At the DFT-r2SCAN level, Mg3Na4Sb2O10 [C2, #5] shows an average volume per atom of 11.7 Å³ per atom.
According to r2SCAN, silicon containing 10^19.4 gallium atoms per cm³, grown in a 10^−1.5 bar hydrogen atmosphere at 1200 °C and then heat-treated at 650 °C has a log₁₀ of the hole density in cm⁻³ of 19.40, an acceptor level measured from the valence-band edge of 0.0398 eV, a log₁₀ of the solubility C_sol in cm⁻³ of 20.51 and a thermodynamic supersaturation of -0.502 eV.
According to r2SCAN+rVV10, Ra3SiO [Pnma, #62] has a total magnetic moment per atom of 0.00 μB per atom.
According to DFT-r2SCAN, AlInCs2O4 [I-4, #82] has a computed energy gap of 3.56 eV.
At the DFT-r2SCAN level, κ-AlCo3C shows an E_f of -0.10 eV/atom.
According to DFT-r2SCAN, ScBeCH [P3m1, #156] has an E_f of -0.53 eV/atom.
According to HSE06 momentum matrix elements and transition energies, Ba in Al3Ga33N36 has a radiative capture coefficient for electrons of 0.138 10⁻¹³ cm³/s.
According to DFT-HSE06, Sr2AsI [R-3m, #166] has a computed energy gap of 2.10 eV.